When FeCuC5N6O in I4mm (under biaxial strain of -1.2% in the (001) plane) is calculated with PBEsol, the total magnetic moment per atom is 0.07 Bohr magnetons per atom.
When MgBeGe2P4 in I-4 is calculated with HSE06, the calculated minimum direct band gap is 2.031 eV.
When TaIrAl in P-62m is calculated with MS1, the E_f is -0.69 eV per atom.
When Na5Ge2 in R-3m is calculated with SevenNet-0 (machine-learned potential), the volume is 25.2 Å3/atom.